MgBeZn2S4 (P3m1) was studied in SevenNet-0 (machine-learned potential) (remark: without LO-TO splitting), where its top zone-centre optical mode equals 568 cm⁻¹.